Calculated properties

1. alpha-quartz SiO2 (P3_221), O_{i} center, spin state with total moment 1 μB for defect charge +1 and 0 μB for defect charge 0, metastable form of the defect at charge +1: HSE06 (remark: such values missed their lab check) ħΩ (charge +1, +1/0 configuration coordinate) 35 meV, E_rel (q = 0, from the q = +1 geometry) 1.95 eV, S_HR in charge state 0, from the geometry of charge state +1 44, ħΩ (charge 0, +1/0 configuration coordinate) 40 meV, free-to-bound emission linewidth at 0 K (electron capture in charge state +1) 0.76 eV
2. organosilicate glass (SiCOH) with CH3/Si = 1 (Si22C22O33H66 model), reaction Si-CH3 + HCl → Si-Cl + CH4 of one molecule with one Si-CH3 bond, scissile bond of 1.85 Å chosen to give a low-energy transition structure, attacked Si center bearing 2 O and 2 C, departing C bearing 3 H and 1 Si, angled 111°, 111° and 113° from that bond: transition-state theory on r²SCAN+rVV10 (remark: not checked against measurements; the glass is a bond-switching model; no tunnelling or back reaction) log10 prefactor (s⁻¹, incl. ZPE term, 900 °C) 12.4
3. InGaZnO4 (amorphous), O atom (bonded to 1 In, 1 Ga and 2 Zn; 3.35 Å from the defect) at interstitial H (charge +1; as a hydroxyl; nearest metals Ga at 2.4 Å, Zn at 2.6 Å, Ga at 2.6 Å, Ga at 3.1 Å and Zn at 3.1 Å): r²SCAN (remark: such values missed their lab check; a learned potential made the glass) C_Q(¹⁷O) 2.98 MHz, asymmetry η_Q of the quadrupole coupling tensor 0.06
4. β-Si3N4(0001) with 6.0 NH2 and 6.0 NH per nm², after adsorbing 4.0 HF per nm², 1.50 nm² cell: r²SCAN+rVV10 q_N from Bader analysis before modification, averaged over surface N that will bond to 1 added H -1.57 e, average Bader charge on surface N atoms with 1 added H, after surface modification -1.41 e
5. B2 NiAl (Pm-3m), Y_{Ni} center: PBEsol (remark: not checked against measurements) formation energy relative to the unstrained crystal at -1.5% hydrostatic volume strain 339 meV, formation energy relative to the unstrained crystal at +1.5% hydrostatic volume strain -331 meV, change in defect formation energy at -2% biaxial strain in the (001) plane 225 meV, change in defect formation energy at +2% biaxial strain in the (001) plane -410 meV, formation energy change ΔE_form (uniaxial stress ∥ [100], -1% strain) 37 meV, formation energy change ΔE_form (uniaxial stress ∥ [100], +1% strain) -57 meV
6. H-transfer step from adsorbed RuHOF3 to the Ru(0001) surface, RuHOF3* → RuOF3* + H*: r²SCAN+rVV10//rev-vdW-DF2 (remark: this method puts whole depositions too far uphill) reaction energy for separately adsorbed reactants and products -0.54 eV
7. surface reaction Al(CH3)3F(ads) + RuF4(ads) → Al(CH3)2F(ads) + Ru(CH3)F4(ads) on Al-terminated RuAl(100): harmonic transition-state theory on r²SCAN+rVV10//rev-vdW-DF2 (remark: the same calculation in rev-vdW-DF2 missed its lab check on barriers; the barrier may be too low, as DFT didn't follow the whole path; only an estimate, as no saddle converged) log10 k_fwd (s⁻¹ per site, unit coverages) at 200 °C 1.4, log10 k_fwd (s⁻¹ per site, unit coverages) at 300 °C 3.5, log10 k_fwd (s⁻¹ per site, unit coverages) at 400 °C 4.9, base-10 logarithm of the per-site reverse rate constant in s⁻¹ at 300 °C and unit coverages 4.3
8. Ge(110) slab with H atoms on the remaining surface sites, band of the Ge-H stretch of GeH bonded to three Ge (one mode per cell) at the reacting site after the step GeH3* → GeH* + H2(g) (at two bonded surface atoms (Ge-GeH3 and Ge-H)), slab model with a cell area of 1.4 nm²: PBEsol (remark: the product may have lower forms) ⟨d⟩ of the stretching bonds 1.548 Å
9. dissociation step MoO(H2O)(NH)(ad) → MoO(NH)(ad) + H2O(ad) on β-Mo2N(001) with mixed Mo/N termination: r²SCAN+rVV10//rev-vdW-DF2 (remark: the same calculation in rev-vdW-DF2 missed its lab check) barrier height from the adsorbed reactant to the transition state 0.73 eV
10. amorphous In-Ga oxide (In:Ga = 1:1), O atom (bonded to 1 In and 2 Ga; 3.42 Å from the defect) at an O vacancy (charge 0; the missing O was bonded to 2 In and 1 Ga; nearest metals In at 1.8 Å, In at 2.3 Å, Ga at 3.0 Å, Ga at 3.1 Å and Ga at 3.3 Å): LAK on r²SCAN geometries (remark: such values missed their lab check; a learned potential made the glass) C_Q(¹⁷O) 4.09 MHz
11. hydroxylated (-111) face of monoclinic-phase HfO2 bearing 2.3 terminal and 2.3 bridging OH groups per square nanometer, surface Hf atom (bonded to 7 O; 1.8 Å below the adsorbate-free surface's top heavy atom) beside intact adsorbed TaCl5, coverage = 0.76/nm2: PBEsol ΔSCF on r²SCAN+rVV10 geometries (remark: its lab check passed, but had no case like this; a bond of the surface opens; less sure for a transition metal in a compound) Hf 4f7/2 relative binding energy (substrate line set to zero) 0.16 eV
12. SiH on Ni-terminated δ-Ni2Si(100), indexed with b < a < c: rev-vdW-DF2 (remark: this method missed its lab check) E_f (vs. SiH4(g), H2(g)) -0.93 eV
13. amorphous phase of AlN, reaction Al-N + HCl → Al-Cl + H-N of one molecule with one Al-N bond, reaction at one typical 1.9 Å bond, where the attacked Al has 4 N ligands and the departing N binds 4 Al at 112°, 116° and 121° to that bond: r²SCAN+rVV10 (remark: this method missed its lab check on reaction energies; a learned potential made the glass; other bonds change too; the search is unsure in glasses with a metal; the molecule falls apart with no barrier; the attacked bond doesn't fully break) energy of reaction from the separated gas molecule and glass, negative when energetically favored 2.55 eV
14. Ga1 N1, Al_{i} center, q = +3, defect density 1×10²⁰ cm⁻³, without phonon-carrier scattering, orientational average: r²SCAN + T-matrix and Boltzmann transport (remark: this method missed its lab check on dopants that give free carriers; the defect's scattering is probably a little low) κ_lat(200 K) 111 W m⁻¹ K⁻¹, κ_lat(400 K) 61.2 W m⁻¹ K⁻¹, κ_lat(600 K) 45.8 W m⁻¹ K⁻¹
15. gas-phase dissociative attachment (e + Mo(NH2)2 → NH2 + Mo(NH2)⁻): ωB97M-V//ωB97X-D3(BJ) (remark: not checked against measurements) thermodynamic threshold energy at 0 K 2.99 eV
16. Si0.5Ge0.5(100)-(2×1), with one H on each dimer atom, etch step (*Ge)GeF3 + HF(g) → *GeH + GeF4(g) (HF breaking the last Ge-Ge back bond; once the site has reacted with 2 HF), 1.22 nm² cell: RPBE//r²SCAN+rVV10 (remark: not checked against measurements; one random arrangement of the alloy) reactant adsorption energy before reaction (negative means binding) -0.13 eV, energy of reaction between the separated reactants and the separated products -0.06 eV, energy of reaction from the isolated reactants to the adsorbed products, without desorption 0.20 eV, desorption energy of the gaseous reaction product -0.26 eV